Calculated properties

- gaseous IrBr(CO), name: bromo(carbonyl)iridium: binary-encounter-Bethe (BEB) theory on G0W0 levels//ωB97X-D3(BJ) (remark: not checked against measurements) Maxwellian electron-impact ionization rate coefficient at T$_e$ = 2 eV 5.4e-16 m³/s, Maxwellian electron-impact ionization rate coefficient at T$_e$ = 3 eV 4e-15 m³/s, Maxwellian electron-impact ionization rate coefficient at T$_e$ = 5 eV 2.3e-14 m³/s, Maxwellian electron-impact ionization rate coefficient at T$_e$ = 10 eV 1.1e-13 m³/s
- gaseous WO2S, name: dioxosulfidotungsten: binary-encounter-Bethe (BEB) theory on G0W0 levels//ωB97X-D3(BJ) (remark: not checked against measurements) Maxwellian electron-impact ionization rate coefficient at T$_e$ = 2 eV 3.2e-16 m³/s, Maxwellian electron-impact ionization rate coefficient at T$_e$ = 3 eV 2.7e-15 m³/s, Maxwellian electron-impact ionization rate coefficient at T$_e$ = 5 eV 1.7e-14 m³/s, Maxwellian electron-impact ionization rate coefficient at T$_e$ = 10 eV 8.5e-14 m³/s
- gaseous GaH3(py), name: trihydrido(pyridine)gallium: binary-encounter-Bethe (BEB) theory on G0W0 levels//ωB97X-D3(BJ) (remark: not checked against measurements) Maxwellian electron-impact ionization rate coefficient at T$_e$ = 2 eV 5e-16 m³/s, Maxwellian electron-impact ionization rate coefficient at T$_e$ = 3 eV 3.9e-15 m³/s, Maxwellian electron-impact ionization rate coefficient at T$_e$ = 5 eV 2.4e-14 m³/s, Maxwellian electron-impact ionization rate coefficient at T$_e$ = 10 eV 1.2e-13 m³/s
- gaseous SiH(NMe2), name: (dimethylamido)hydridosilicon: binary-encounter-Bethe (BEB) theory on G0W0 levels//ωB97X-D3(BJ) (remark: not checked against measurements) Maxwellian electron-impact ionization rate coefficient at T$_e$ = 2 eV 6.1e-16 m³/s, Maxwellian electron-impact ionization rate coefficient at T$_e$ = 3 eV 3.9e-15 m³/s, Maxwellian electron-impact ionization rate coefficient at T$_e$ = 5 eV 2.1e-14 m³/s, Maxwellian electron-impact ionization rate coefficient at T$_e$ = 10 eV 9.8e-14 m³/s
- gaseous SnH2(CO), name: carbonyldihydridotin: binary-encounter-Bethe (BEB) theory on G0W0 levels//ωB97X-D3(BJ) (remark: not checked against measurements) Maxwellian electron-impact ionization rate coefficient at T$_e$ = 2 eV 6.2e-16 m³/s, Maxwellian electron-impact ionization rate coefficient at T$_e$ = 3 eV 3.7e-15 m³/s, Maxwellian electron-impact ionization rate coefficient at T$_e$ = 5 eV 1.8e-14 m³/s, Maxwellian electron-impact ionization rate coefficient at T$_e$ = 10 eV 7.6e-14 m³/s
- gaseous SiMe3(tBu), name: (tert-butyl)trimethylsilane: binary-encounter-Bethe (BEB) theory on G0W0 levels//ωB97X-D3(BJ) (remark: not checked against measurements) Maxwellian electron-impact ionization rate coefficient at T$_e$ = 2 eV 4.9e-16 m³/s, Maxwellian electron-impact ionization rate coefficient at T$_e$ = 3 eV 4.5e-15 m³/s, Maxwellian electron-impact ionization rate coefficient at T$_e$ = 5 eV 3.2e-14 m³/s, Maxwellian electron-impact ionization rate coefficient at T$_e$ = 10 eV 1.7e-13 m³/s
- gaseous TiCl2(NEt2), name: dichloro(diethylamido)titanium: binary-encounter-Bethe (BEB) theory on G0W0 levels//ωB97X-D3(BJ) (remark: not checked against measurements) Maxwellian electron-impact ionization rate coefficient at T$_e$ = 2 eV 5.7e-16 m³/s, Maxwellian electron-impact ionization rate coefficient at T$_e$ = 3 eV 4.8e-15 m³/s, Maxwellian electron-impact ionization rate coefficient at T$_e$ = 5 eV 3.2e-14 m³/s, Maxwellian electron-impact ionization rate coefficient at T$_e$ = 10 eV 1.7e-13 m³/s
- gaseous AsH(NH2), name: amidohydridoarsenic: binary-encounter-Bethe (BEB) theory on G0W0 levels//ωB97X-D3(BJ) (remark: not checked against measurements) Maxwellian electron-impact ionization rate coefficient at T$_e$ = 2 eV 5e-16 m³/s, Maxwellian electron-impact ionization rate coefficient at T$_e$ = 3 eV 3e-15 m³/s, Maxwellian electron-impact ionization rate coefficient at T$_e$ = 5 eV 1.5e-14 m³/s, Maxwellian electron-impact ionization rate coefficient at T$_e$ = 10 eV 6.4e-14 m³/s
- gaseous CdCl, name: cadmium monochloride: binary-encounter-Bethe (BEB) theory on G0W0 levels//ωB97X-D3(BJ) (remark: not checked against measurements) Maxwellian electron-impact ionization rate coefficient at T$_e$ = 2 eV 3.9e-16 m³/s, Maxwellian electron-impact ionization rate coefficient at T$_e$ = 3 eV 2.7e-15 m³/s, Maxwellian electron-impact ionization rate coefficient at T$_e$ = 5 eV 1.5e-14 m³/s, Maxwellian electron-impact ionization rate coefficient at T$_e$ = 10 eV 6.8e-14 m³/s
- gaseous GeH2(OMe), name: dihydrido(methoxo)germanium: binary-encounter-Bethe (BEB) theory on G0W0 levels//ωB97X-D3(BJ) (remark: not checked against measurements) Maxwellian electron-impact ionization rate coefficient at T$_e$ = 2 eV 3.1e-16 m³/s, Maxwellian electron-impact ionization rate coefficient at T$_e$ = 3 eV 2.2e-15 m³/s, Maxwellian electron-impact ionization rate coefficient at T$_e$ = 5 eV 1.3e-14 m³/s, Maxwellian electron-impact ionization rate coefficient at T$_e$ = 10 eV 6.7e-14 m³/s
- gaseous SnH2, name: tin dihydride: binary-encounter-Bethe (BEB) theory on G0W0 levels//ωB97X-D3(BJ) (remark: not checked against measurements) Maxwellian electron-impact ionization rate coefficient at T$_e$ = 2 eV 4.9e-16 m³/s, Maxwellian electron-impact ionization rate coefficient at T$_e$ = 3 eV 3.1e-15 m³/s, Maxwellian electron-impact ionization rate coefficient at T$_e$ = 5 eV 1.5e-14 m³/s, Maxwellian electron-impact ionization rate coefficient at T$_e$ = 10 eV 6e-14 m³/s
- gaseous HfCl4(NMe3), name: tetrachloro(trimethylamine)hafnium: binary-encounter-Bethe (BEB) theory on Hartree-Fock orbitals with an ωB97M-V threshold (remark: not checked against measurements) Maxwellian electron-impact ionization rate coefficient at T$_e$ = 2 eV 3.2e-16 m³/s